When Sc3Sb2S in P-3m1 is calculated with the Boltzmann equation for a metal (r²SCAN, scaled by Ziman's formula, with PBEsol's spin-orbit correction), the phonon-limited resistivity at 77 K by Ziman's formula in r2SCAN, with any correction for spin-orbit coupling is 5.53 μΩ cm.

We ran the Boltzmann equation for a metal (r²SCAN, scaled by Ziman's formula, with PBEsol's spin-orbit correction) on Sc3CBi in Pm-3m and found that its phonon-limited resistivity at 77 K by Ziman's formula in r2SCAN, with any correction for spin-orbit coupling is 5.42 μΩ cm.

We ran the Boltzmann equation for a metal (r²SCAN, scaled by Ziman's formula, with PBEsol's spin-orbit correction) on the Na-Sn compound Na5Sn2 in R-3m and found that its phonon-limited resistivity at 77 K by Ziman's formula in r2SCAN, with any correction for spin-orbit coupling is 7.47 μΩ cm.

When B2 HfOs is calculated with the Boltzmann equation for a metal (r²SCAN, scaled by Ziman's formula, with PBEsol's spin-orbit correction), the phonon-limited resistivity at 77 K by Ziman's formula in r2SCAN, with any correction for spin-orbit coupling is 0.69 μΩ cm.

We ran the Boltzmann equation for a metal (r²SCAN, scaled by Ziman's formula, with PBEsol's spin-orbit correction) on the scandium hafnium nitride ScHf3N4 in Pm-3m and found that its phonon-limited resistivity at 77 K by Ziman's formula in r2SCAN, with any correction for spin-orbit coupling is 1.41 μΩ cm.

When the calcium thallium nitride Ca3TlN in Pm-3m is calculated with the Boltzmann equation for a metal (r²SCAN, scaled by Ziman's formula, with PBEsol's spin-orbit correction), the phonon-limited resistivity at 77 K by Ziman's formula in r2SCAN, with any correction for spin-orbit coupling is 9.03 μΩ cm.

We ran the Boltzmann equation for a metal (r²SCAN, scaled by Ziman's formula, with PBEsol's spin-orbit correction) on Sc4SbTe4 in C2/m and found that its phonon-limited resistivity at 77 K by Ziman's formula in r2SCAN, with any correction for spin-orbit coupling is 5.50 μΩ cm.

We ran the Boltzmann equation for a metal (r²SCAN, scaled by Ziman's formula, with PBEsol's spin-orbit correction) on the hafnium zirconium nitride HfZr4N5 in I4/m and found that its phonon-limited resistivity at 77 K by Ziman's formula in r2SCAN, with any correction for spin-orbit coupling is 1.79 μΩ cm.

We ran the Boltzmann equation for a metal (r²SCAN, scaled by Ziman's formula, with PBEsol's spin-orbit correction) on HfCuSiAs in P4/nmm and found that its phonon-limited resistivity at 77 K by Ziman's formula in r2SCAN, with any correction for spin-orbit coupling is 1.88 μΩ cm.

When the hafnium titanium nitride Hf3TiN4 in R-3m is calculated with the Boltzmann equation for a metal (r²SCAN, scaled by Ziman's formula, with PBEsol's spin-orbit correction), the phonon-limited resistivity at 77 K by Ziman's formula in r2SCAN, with any correction for spin-orbit coupling is 2.97 μΩ cm.

We ran the Boltzmann equation for a metal (r²SCAN, scaled by Ziman's formula, with PBEsol's spin-orbit correction) on the scandium hafnium nitride ScHfN2 in R-3m and found that its phonon-limited resistivity at 77 K by Ziman's formula in r2SCAN, with any correction for spin-orbit coupling is 0.76 μΩ cm.

We ran the Boltzmann equation for a metal (r²SCAN, scaled by Ziman's formula, with PBEsol's spin-orbit correction) on the Y-Mg-Os compound Y3Mg2Os in P4/mmm (spin-orbit: if heavy) and found that its phonon-limited resistivity at 77 K by Ziman's formula in r2SCAN, with any correction for spin-orbit coupling is 5.25 μΩ cm.

When the Zr-Ti-Ir compound ZrTiIr in I4mm (spin-orbit: if heavy) is calculated with the Boltzmann equation for a metal (r²SCAN, scaled by Ziman's formula, with PBEsol's spin-orbit correction), the phonon-limited resistivity at 77 K by Ziman's formula in r2SCAN, with any correction for spin-orbit coupling is 2.71 μΩ cm.

We ran the Boltzmann equation for a metal (r²SCAN, scaled by Ziman's formula, with PBEsol's spin-orbit correction) on the Li-Mg-Hg compound LiMg3Hg in Cmcm and found that its phonon-limited resistivity at 77 K by Ziman's formula in r2SCAN, with any correction for spin-orbit coupling is 1.28 μΩ cm.

We ran the Boltzmann equation for a metal (r²SCAN, scaled by Ziman's formula, with PBEsol's spin-orbit correction) on hcp Hf in P63/mmc and found that its phonon-limited resistivity at 77 K by Ziman's formula in r2SCAN, with any correction for spin-orbit coupling is 6.27 μΩ cm.

We ran the Boltzmann equation for a metal (r²SCAN, scaled by Ziman's formula, with PBEsol's spin-orbit correction) on the Ta-Re compound Ta5Re3 in Im-3m (spin-orbit: if heavy) and found that its phonon-limited resistivity at 77 K by Ziman's formula in r2SCAN, with any correction for spin-orbit coupling is 1.06 μΩ cm.

When the hafnium zirconium carbide HfZr4C4 in I4/m is calculated with the Boltzmann equation for a metal (r²SCAN, scaled by Ziman's formula, with PBEsol's spin-orbit correction), the phonon-limited resistivity at 77 K by Ziman's formula in r2SCAN, with any correction for spin-orbit coupling is 1.72 μΩ cm.

When the thorium lead carbide Th2PbC in P63/mmc (spin-orbit: if heavy) is calculated with the Boltzmann equation for a metal (r²SCAN, scaled by Ziman's formula, with PBEsol's spin-orbit correction), the phonon-limited resistivity at 77 K by Ziman's formula in r2SCAN, with any correction for spin-orbit coupling is 18.62 μΩ cm.

When Nb3Sb in Pm-3n is calculated with the Boltzmann equation for a metal (r²SCAN, scaled by Ziman's formula, with PBEsol's spin-orbit correction), the phonon-limited resistivity at 77 K by Ziman's formula in r2SCAN, with any correction for spin-orbit coupling is 9.63 μΩ cm.

When Ta3SiC2 in P63/mmc is calculated with the Boltzmann equation for a metal (r²SCAN, scaled by Ziman's formula, with PBEsol's spin-orbit correction), the phonon-limited resistivity at 77 K by Ziman's formula in r2SCAN, with any correction for spin-orbit coupling is 8.76 μΩ cm.

We ran the Boltzmann equation for a metal (r²SCAN, scaled by Ziman's formula, with PBEsol's spin-orbit correction) on the Hf-Zr-Ta-W compound HfZrTaW3 in R3m (spin-orbit: if heavy) and found that its phonon-limited resistivity at 77 K by Ziman's formula in r2SCAN, with any correction for spin-orbit coupling is 2.38 μΩ cm.

We ran the Boltzmann equation for a metal (r²SCAN, scaled by Ziman's formula, with PBEsol's spin-orbit correction) on the hafnium aluminum carbide HfAl4C4 in P-3m1 and found that its phonon-limited resistivity at 77 K by Ziman's formula in r2SCAN, with any correction for spin-orbit coupling is 10.28 μΩ cm.

We ran the Boltzmann equation for a metal (r²SCAN, scaled by Ziman's formula, with PBEsol's spin-orbit correction) on the yttrium hafnium nitride YHf3N4 in Cmmm (spin-orbit: if heavy) and found that its phonon-limited resistivity at 77 K by Ziman's formula in r2SCAN, with any correction for spin-orbit coupling is 1.99 μΩ cm.

We ran the Boltzmann equation for a metal (r²SCAN, scaled by Ziman's formula, with PBEsol's spin-orbit correction) on fluorite-type PtSn2 and found that its phonon-limited resistivity at 77 K by Ziman's formula in r2SCAN, with any correction for spin-orbit coupling is 3.02 μΩ cm.

When the Sc-Ga-Sn compound Sc2GaSn3 in Amm2 (spin-orbit: if heavy) is calculated with the Boltzmann equation for a metal (r²SCAN, scaled by Ziman's formula, with PBEsol's spin-orbit correction), the phonon-limited resistivity at 77 K by Ziman's formula in r2SCAN, with any correction for spin-orbit coupling is 4.72 μΩ cm.

We ran the Boltzmann equation for a metal (r²SCAN, scaled by Ziman's formula, with PBEsol's spin-orbit correction) on Pd8In2Te in P4/mmm and found that its phonon-limited resistivity at 77 K by Ziman's formula in r2SCAN, with any correction for spin-orbit coupling is 4.53 μΩ cm.

When TiGeSb in P4/nmm is calculated with the Boltzmann equation for a metal (r²SCAN, scaled by Ziman's formula, with PBEsol's spin-orbit correction), the phonon-limited resistivity at 77 K by Ziman's formula in r2SCAN, with any correction for spin-orbit coupling is 3.43 μΩ cm.

When the Pd-Tl compound PdTl2 in I4/mcm is calculated with the Boltzmann equation for a metal (r²SCAN, scaled by Ziman's formula, with PBEsol's spin-orbit correction), the phonon-limited resistivity at 77 K by Ziman's formula in r2SCAN, with any correction for spin-orbit coupling is 9.42 μΩ cm.

We ran the Boltzmann equation for a metal (r²SCAN, scaled by Ziman's formula, with PBEsol's spin-orbit correction) on the nickel gold antimonide NiAuSb2 in P-3m1 and found that its phonon-limited resistivity at 77 K by Ziman's formula in r2SCAN, with any correction for spin-orbit coupling is 2.79 μΩ cm.

We ran the Boltzmann equation for a metal (r²SCAN, scaled by Ziman's formula, with PBEsol's spin-orbit correction) on the Zr-Pd-Bi compound Zr6PdBi2 in P-62m and found that its phonon-limited resistivity at 77 K by Ziman's formula in r2SCAN, with any correction for spin-orbit coupling is 9.47 μΩ cm.

When the bismuth indium selenide BiIn4Se3 in I4/mmm is calculated with the Boltzmann equation for a metal (r²SCAN, scaled by Ziman's formula, with PBEsol's spin-orbit correction), the phonon-limited resistivity at 77 K by Ziman's formula in r2SCAN, with any correction for spin-orbit coupling is 10.82 μΩ cm.

When the W-Ni-Ga compound WNi9Ga2 in P4/mmm is calculated with the Boltzmann equation for a metal (r²SCAN, scaled by Ziman's formula, with PBEsol's spin-orbit correction), the phonon-limited resistivity at 77 K by Ziman's formula in r2SCAN, with any correction for spin-orbit coupling is 3.07 μΩ cm.